At the r2SCAN meta-GGA level, UOs3B2 [P6/mmm] shows a formation energy from the elements of -0.40 eV atom⁻¹.
At the r²SCAN+rVV10 level, orthorhombic RbY2SbS5 [No. 36] shows a formation energy from the elements of -1.70 eV atom⁻¹.
At the r2SCAN meta-GGA level, tetragonal LuHO [No. 129] shows a formation energy from the elements of -2.33 eV atom⁻¹.
According to r2SCAN meta-GGA, rhombohedral LiLuTeSe [No. 160] has a formation energy from the elements of -1.66 eV atom⁻¹.
At the r2SCAN meta-GGA level, monoclinic CeYNp2O6 [No. 6] shows a formation energy from the elements of -3.54 eV atom⁻¹.
According to r²SCAN+rVV10, tetragonal SrGdBi [No. 139] has a formation energy from the elements of -0.91 eV atom⁻¹.
According to HSE06 hybrid DFT, NaTl2LuF6 [Fm-3m] has a formation energy from the elements of -2.98 eV atom⁻¹.
According to r2SCAN meta-GGA, monoclinic YSbO4 [No. 13] has a formation energy from the elements of -2.60 eV atom⁻¹.